With r²SCAN+rVV10, we obtain for cubic BiIn$_{4}$Sb$_{3}$ [P$\bar{4}$3m, #215] a plasmonic quality −ε1/ε2 at 250 nm of 0.37.